First-principles data

Task: estimate the DD-PBE0 on HSE06 geometries result for an interstitial Fe atom ($\mathrm{Fe_{i}}$) in diamond-cubic Ge (at the measured lattice, charge +1, spin 3/2, about C3v symmetry, nucleus: Ge with 4 Ge at 2.44 to 2.49 Å and 1 Fe at 2.92 Å, 2.92 Å from the atom with the most spin, mean of 3 alike) (remark: the isotropic part lacks core polarization).
Answer: isotropic ⁷³Ge hyperfine constant -3.77 MHz and b(⁷³Ge) (hyperfine tensor with A∥ = a + 2b) 0.21 MHz